Computed values

## V_O near the SiO2/GaN(1-100) interface, site with 1 Ga and 1 Si neighbors in amorphous SiO2, 0.7 Å away from interface 2
hybrid DFT (HSE06) results
remark: one site in one model; not converged with the cell's size; this method missed its lab check
transition level above valence band of GaN (+2/0): 1.47 eV
transition level below conduction band of GaN (+2/0): 1.74 eV
transition level above valence band of amorphous SiO2 (+2/0): 2.71 eV
transition level below conduction band of amorphous SiO2 (+2/0): 4.76 eV

## O interstitial defect near the Al2O3–GaN(0001) interface, 3.1 Å into the amorphous Al2O3 from interface 1, the Ga face, (0001), of GaN against Al2O3, bonded to 2 Al + 1 O at charge 0, bonded to 3 Al at charge -2
hybrid DFT (HSE06) results
remark: one site in one model; this method missed its lab check
transition level above valence band of GaN (0/-2): 1.04 eV
transition level below conduction band of GaN (0/-2): 2.17 eV
transition level above valence band of amorphous Al2O3 (0/-2): 1.79 eV
transition level below conduction band of amorphous Al2O3 (0/-2): 3.65 eV